DFT results

Task: estimate the r2SCAN+rVV10 result for a lone Ga adatom on suspended monolayer graphene with a Stone-Wales defect (adsorption site, 72-atom periodic sheet).
Answer: work function Φ from the vacuum level on the atom's side 3.95 eV

Task: estimate the r2SCAN+rVV10 result for a full inhibitor layer of hexanethiol (bound by HexSH → C6H13S* + ½ H2) on pristine W(110) (6.1 molecules per nm² in a 1.48 nm² surface cell).
Answer: work function Φ 2.50 eV

Task: estimate the PBEsol on rescaled r2SCAN geometries result for a freestanding nanowire (growth direction [001], diameter 1 nm) of orthorhombic TiSi₂ (titanium silicide) (Fddd) (axes chosen so that a < b < c, 48-atom Ti₁₆Si₃₂ repeat unit) (remark: this method missed its lab check on elements' work functions; partly reconstructed from the ideal cut).
Answer: work function 4.17 eV

Q: What does r2SCAN+rVV10 give for an inhibitor layer of trimethoxy(propyl)silane (bound by Si(nPr)(OMe)3 + H* → SiC5H13O2* + CH4O) on TiN(111) capped by 1 ML O in the next-layer N positions, with one in three O bearing H (0.6 molecules per nm² in a 1.62 nm² surface cell)?
A: The work function Φ is 3.28 eV.